DFT results

r2SCAN meta-GGA gives Al substituting for Ru at the coincidence interface of RuAl(110) with Ta-terminated WC-type TaN(0001) (one antisite atom per 1.51 nm², matched at 6:10 surface cells, rotated by 24.7°, TaN strained by 1.6% and -0.5%) (remark: not checked against measurements; an idealized interface, with no sites tried inside the TaN; the host has moments that may be an artifact; the conductor would break within itself first) a free-surface segregation energy from a substitutional site in bulk RuAl (negative if bound) (antisite atom on the RuAl fracture surface) of -1.04 eV.

r2SCAN meta-GGA predicts that W substituting for Al at the coincidence interface of RuAl(110) with O-terminated α-quartz SiO2(0001) (one solute atom per 1.26 nm², matched at 10:6 surface cells, rotated by 0°, SiO2 strained by 1.1% and -1%) (remark: not checked against measurements; an idealized interface, with no sites tried inside the SiO2; the partner has distorted; may not be fully relaxed; the host has moments that may be an artifact; the interface was relaxed in a higher electronic state; the conductor would break within itself first; the fracture surfaces are metastable; the bare oxygen-rich face may have a lower form) has a free-surface segregation energy from a substitutional site in bulk RuAl (negative if bound) (solute on the RuAl fracture surface) of 0.70 eV.